DFT results

* RbCSeF3 [P21/c]: DFT-r2SCAN mean atomic volume 21.7 Å³ per atom
* C1 Pb1 Sn1 V1 [P3m1]: PET-OMat-S (machine-learned potential) second-order elastic constant C$_{44}$ 21.44 GPa, isotropic Poisson ratio (VRH) 0.306, polycrystalline longitudinal sound velocity 3.656 km/s, polycrystalline transverse sound velocity 1.933 km/s, θ$_{D}$ from elastic constants 231.8 K
* Cd3 S5 Se1 Zn3 [P3m1]: Stillinger-Weber (force field) lowest zone-center optical phonon frequency (negative if imaginary) 42.40 1/cm
* Ga1 In1 Se1 Te1 [R3m]: PBE+D3(BJ) mean atomic volume 29.4 Å³ per atom